Simulation summary

When C₇H₁₀CuO₁₀ in P-1 is calculated with r2SCAN+rVV10, the n-type DOS effective mass is 16 m₀, the N_C (300 K) is 1.5e+21 cm^-3, the gap to the next-higher conduction band in the same spin channel is 0.07 eV, the exchange splitting between the conduction band minima of the two spin channels is 0.63 eV, the hole density-of-states effective mass is 9.5 m₀ and the valence band effective density of states N_v at 300 K is 7.4e+20 cm^-3.

When NiPdAs₄ in P2₁/c is calculated with DFT-r2SCAN, the reflectance at 450 nm is 62 %, the reflectance at 550 nm is 59 %, the reflectance at 633 nm is 58 % and the reflectance at 650 nm is 58 %.

We ran DFT-r2SCAN on Gd₂W₄O₁₅ in P-1 and found that its ΔE_f is -2.71 eV per atom.

When Ti₆C₄As in Cmcm is calculated with DFT-r2SCAN, the volume per atom is 11.9 Å^3/atom.

When SrCd2P2 in P-3m1 is calculated with DFT-r2SCAN, the elastic constant C11 is 119 GPa, the elastic constant C12 is 36.2 GPa, the elastic constant C13 is 31.8 GPa, the elastic constant C33 is 97.7 GPa, the elastic constant C44 is 33.4 GPa and the elastic constant C14 is 2.3 GPa.

When LaMnAl₁₁ in C2/m is calculated with DFT-r2SCAN, the total magnetic moment per atom is 0.00 μB per atom.

We ran DFT-r2SCAN on Au₄ZnGa₂ in R-3m and found that its worst-axis ρ_0λ is 11.8 ×10⁻¹⁶ Ω m².

When MnGaNbO₆ in P4₂nm is calculated with r2SCAN+U, the ΔE_f is -2.35 eV per atom.

When Y₃CoSn₂ in Pnma is calculated with DFT-r2SCAN, the ΔE_f is -0.66 eV per atom.

We ran r2SCAN+rVV10 on CeBr4 in C2/m and found that its hole density-of-states effective mass is 5.5 m₀, its valence band effective density of states N_v at 300 K is 3.3e+20 cm^-3 and its energy offset between the first and second valence bands is 0.00 eV.

We ran DFT-r2SCAN on Sc₂InGe₂ in P4/mbm and found that its DOS(E_F) is 0.53 per eV per atom.

We ran DFT-r2SCAN on TiAs₂O₇ in P2₁/c and found that its shear modulus is 37.2 GPa, its Young's modulus E is 80.0 GPa, its Poisson's coefficient ν is 0.08, its theoretical density is 3.75 g/cc, its bulk modulus (K) is 31.3 GPa and its A^U is 0.89.